r2SCAN+rVV10 predicts that a single Mo adatom on freestanding monolayer graphene with a divacancy edged by 4 alternating N and O dopants (remark: not checked against measurements; leaving the opening costs more) has an energy barrier for passing through the monolayer from the landing site of 0.14 eV. r2SCAN+rVV10 predicts that one Ag atom on free-standing monolayer 1T-ZrS2 with two S vacancies, one in each face and as close as they can be (remark: not checked against measurements; the empty opening is metastable) has an energy barrier for passing through the monolayer from the landing site of 1.36 eV. RPBE on r2SCAN+rVV10 geometries predicts that single Li atom on free-standing monolayer 1H-MoS2 with one S of the top layer substituted by O (remark: not checked against measurements) has a permeation barrier through the sheet from the upper side, relative to the adsorption site where the atom lands of 4.99 eV and an Eb(bottom→top) through the sheet, referenced to the landing site of 4.63 eV. r2SCAN+rVV10 gives an isolated Cr atom on unsupported graphene with a carbon divacancy (remark: not checked against measurements; leaving the opening costs more) an energy barrier for passing through the monolayer from the landing site of 0.53 eV. RPBE on r2SCAN+rVV10 geometries predicts that one Mg atom on a free-standing graphene membrane with a H-terminated nanopore made by removing one six-membered ring, with 6 rim atoms bearing one H each (remark: not checked against measurements) has an energy barrier for passing through the monolayer from the landing site of 2.30 eV. HSE06+rVV10 on r2SCAN+rVV10 geometries predicts that one Ta atom on freestanding single-layer h-BN with an isolated N monovacancy (remark: not checked against measurements; a trap on the path costs more to leave; from below, a trap on the path costs more to leave; leaving the opening costs more) has a permeation barrier through the sheet from the upper side, relative to the adsorption site where the atom lands of 2.24 eV and an Eb(bottom→top) through the sheet, referenced to the landing site of 2.24 eV. HSE06+rVV10 on r2SCAN+rVV10 geometries gives one Y atom on free-standing monolayer 1H-MoS2 with a 21.8° tilt boundary of pentagons and heptagons, with S-S bonds (remark: not checked against measurements; assumes that the spin changes freely; leaving the opening costs more) an energy barrier for passing through the monolayer from the landing site of 1.11 eV. HSE06-D3(BJ) on r2SCAN+rVV10 geometries predicts that an isolated S atom on a suspended pristine bilayer of hexagonal SiO2 (remark: r2SCAN+rVV10 missed the one such barrier measured; the atom probably desorbs more easily than it passes; partly strain, at r2SCAN+rVV10's lattice constant) has an energy barrier for passing through the sheet from the landing site of 0.75 eV and a barrier to pass through the sheet from its deepest site of 0.71 eV. RPBE on r2SCAN+rVV10 geometries predicts that one Ti atom on free-standing monolayer 1H-MoS2 with one S vacancy in the upper face (remark: not checked against measurements; the top is a crossing of two electronic states; assumes that the spin changes freely) has a permeation barrier through the sheet from the upper side, relative to the adsorption site where the atom lands of 4.93 eV and an Eb(bottom→top) through the sheet, referenced to the landing site of 2.71 eV. r2SCAN+rVV10 predicts that one Sr atom on free-standing monolayer h-BN with a single B vacancy whose 3 rim atoms are replaced by O (remark: not checked against measurements) has an energy barrier for passing through the monolayer from the landing site of 3.86 eV. HSE06+rVV10 on r2SCAN+rVV10 geometries predicts that lone antimony adatom on suspended monolayer graphene with a subnanometre pore of one missing C6 ring, its 6 rim atoms replaced by oxygen (remark: not checked against measurements; assumes that the spin changes freely) has an energy barrier for passing through the monolayer from the landing site of 1.54 eV. HSE06+rVV10 on r2SCAN+rVV10 geometries gives Hf single atom on free-standing 1H-phase MoS2 monolayer with one Nb dopant occupying one Mo site (remark: not checked against measurements; a trap on the path costs more to leave; assumes that the spin changes freely) an energy barrier for passing through the monolayer from the landing site of 2.21 eV. r2SCAN+rVV10 predicts that one Sc atom on free-standing pristine monolayer 1H-MoTe2 (remark: not checked against measurements; a trap on the path costs more to leave; assumes that the spin changes freely) has an energy barrier for passing through the monolayer from the landing site of 0.70 eV. rev-vdW-DF2 on r2SCAN+rVV10 geometries predicts that one Y atom on free-standing monolayer 1H-WS2 with two neighbouring S vacancies in the upper face (remark: not checked against measurements) has a permeation barrier through the sheet from the upper side, relative to the adsorption site where the atom lands of 5.69 eV and an Eb(bottom→top) through the sheet, referenced to the landing site of 3.34 eV. RPBE on r2SCAN+rVV10 geometries gives one Ca atom on free-standing monolayer 1H-MoS2 with a 21.8° tilt boundary of pentagons and heptagons, with S-S bonds (remark: not checked against measurements) an energy barrier for passing through the monolayer from the landing site of 3.08 eV. r2SCAN+rVV10 predicts that one Sc atom on free-standing monolayer 1H-WSe2 with two Se vacancies, one in each face and as close as they can be (remark: not checked against measurements) has an energy barrier for passing through the monolayer from the landing site of 2.70 eV. HSE06+rVV10 on r2SCAN+rVV10 geometries predicts that one Re atom on free-standing monolayer h-BN with a four-atom hole (one B and its three neighbours) (remark: not checked against measurements; the path didn't fully converge; leaving the opening costs more; this method shows no barrier at that structure) has an energy barrier for passing through the monolayer from the landing site of -0.03 eV. rev-vdW-DF2 on r2SCAN+rVV10 geometries gives single Ru atom on free-standing monolayer 1H-MoSe2 with one Se of the top layer substituted by O (remark: not checked against measurements; a trap on the path costs more to leave; from below, a trap on the path costs more to leave; assumes that the spin changes freely) a permeation barrier through the sheet from the upper side, relative to the adsorption site where the atom lands of 0.67 eV and an Eb(bottom→top) through the sheet, referenced to the landing site of 0.86 eV. r2SCAN+rVV10 predicts that one W atom on free-standing pristine graphene (remark: not checked against measurements; assumes that the spin changes freely) has an energy barrier for passing through the monolayer from the landing site of 5.72 eV. rev-vdW-DF2 on r2SCAN+rVV10 geometries predicts that single Pd atom on free-standing monolayer 1H-WSe2 with one Se of the top layer substituted by O (remark: not checked against measurements) has a permeation barrier through the sheet from the upper side, relative to the adsorption site where the atom lands of 3.40 eV and an Eb(bottom→top) through the sheet, referenced to the landing site of 3.58 eV. rev-vdW-DF2 on r2SCAN+rVV10 geometries gives one Sb atom on defect-free freestanding single-layer InSe (remark: not checked against measurements; assumes that the spin changes freely) an energy barrier for passing through the monolayer from the landing site of 0.94 eV. rev-vdW-DF2 predicts that one Pd atom on free-standing monolayer 1H-NbS2 with one S vacancy in the upper face (remark: not checked against measurements; from below, a trap on the path costs more to leave) has a permeation barrier through the sheet from the upper side, relative to the adsorption site where the atom lands of 1.94 eV and an Eb(bottom→top) through the sheet, referenced to the landing site of 1.55 eV. RPBE on r2SCAN+rVV10 geometries gives one Sn atom on a free-standing graphene membrane with a H-terminated nanopore made by removing one six-membered ring, with 6 rim atoms bearing one H each (remark: not checked against measurements) an energy barrier for passing through the monolayer from the landing site of 1.75 eV. rev-vdW-DF2 on r2SCAN+rVV10 geometries predicts that one potassium atom on an unsupported, defect-free monolayer of 1H-WSe2 (remark: not checked against measurements) has an energy barrier for passing through the monolayer from the landing site of 8.25 eV. r2SCAN+rVV10 predicts that single Co atom on free-standing ML 1H-WSe2 with an in-plane Se divacancy, both vacancies in the top face at adjacent sites (remark: not checked against measurements; assumes that the spin changes freely) has a permeation barrier through the sheet from the upper side, relative to the adsorption site where the atom lands of 2.90 eV and an Eb(bottom→top) through the sheet, referenced to the landing site of 1.01 eV. r2SCAN+rVV10 predicts that individual Cu atom on a free-standing 1H-MoTe2 membrane with a single-atom Mo vacancy (remark: not checked against measurements; the atom falls into the opening, which then holds it; leaving the opening costs more) has an energy barrier for passing through the monolayer from the landing site of 0.00 eV. rev-vdW-DF2 on r2SCAN+rVV10 geometries predicts that single Ta atom on suspended single-layer 1T-HfS2 with one V_S in the top face (remark: not checked against measurements) has a permeation barrier through the sheet from the upper side, relative to the adsorption site where the atom lands of 1.96 eV and an Eb(bottom→top) through the sheet, referenced to the landing site of 2.44 eV. r2SCAN+rVV10 predicts that one Ag atom on substrate-free monolayer 1H-MoS2 with a Mo-centred vacancy including three of its first-shell S atoms (cut from the top face) (remark: not checked against measurements; leaving the opening costs more) has a permeation barrier through the sheet from the upper side, relative to the adsorption site where the atom lands of 0.36 eV and an Eb(bottom→top) through the sheet, referenced to the landing site of 0.32 eV. HSE06+rVV10 on r2SCAN+rVV10 geometries predicts that one Pt atom on substrate-free monolayer 1H-MoS2 with a Mo-centred vacancy including three of its first-shell S atoms (cut from the top face) (remark: not checked against measurements; a trap on the path costs more to leave; from below, a trap on the path costs more to leave; leaving the opening costs more) has an Eb(bottom→top) through the sheet, referenced to the landing site of 0.91 eV. HSE06+rVV10 on r2SCAN+rVV10 geometries gives single Rh atom on suspended single-layer 1T-ZrS2 with one V_S in the top face (remark: not checked against measurements) a permeation barrier through the sheet from the upper side, relative to the adsorption site where the atom lands of 0.98 eV and an Eb(bottom→top) through the sheet, referenced to the landing site of 1.75 eV. rev-vdW-DF2 on r2SCAN+rVV10 geometries gives one Mn atom on free-standing pristine monolayer 1H-WSe2 (remark: not checked against measurements; assumes that the spin changes freely) an energy barrier for passing through the monolayer from the landing site of 0.56 eV. r2SCAN+rVV10 on rev-vdW-DF2 geometries predicts that one aluminum atom on an unsupported, defect-free monolayer of 1H-NbS2 (remark: not checked against measurements; noisy, as this method makes the sheet falsely magnetic) has an energy barrier for passing through the monolayer from the landing site of 3.16 eV.